DFT results

Formula	Space group	System	Functional	Remark	Result
zinc-blende InP	F-43m	Sc on In's site, charge 0, atom: P with 1 Sc at 2.55 Å and 3 In at 2.56 Å, 2.5 Å from the defect	r2SCAN ΔSCF	such values missed their lab check, which had only other elements; one k-point can split like atoms by about 0.3 eV	change in phosphorus 2p binding energy from its perfect-crystal value -0.25 eV; P 2p initial-state CLS vs. defect-free bulk -0.35 eV; screening contribution to the P 2p binding-energy shift with respect to the pristine crystal 0.10 eV
zinc-blende GaP	F-43m	Cd on Ga's site next to a vacancy of P, charge -2, atom: P with 3 Ga at 2.32 to 2.33 Å and 1 Cd at 2.59 Å, 2.6 Å from the defect	PBEsol ΔSCF on r2SCAN geometries	such values missed their lab check, which had only other elements; one k-point can split like atoms by about 0.3 eV	change in phosphorus 2p binding energy from its perfect-crystal value -0.94 eV
GaN (gallium nitride)	-	P_N–S_N pair, charge +1, atom: P with 4 Ga at 2.18 to 2.21 Å, part of the defect	r2SCAN ΔSCF	such values missed their lab check, which had only other elements	ΔE_B(P 2p) relative to P_Ga (q = +2) -5.70 eV; P 2p initial-state CLS vs. P_Ga (q = +2) -5.24 eV; core-hole screening contribution to the P 2p binding-energy shift with respect to substitutional P_Ga with charge +2 -0.46 eV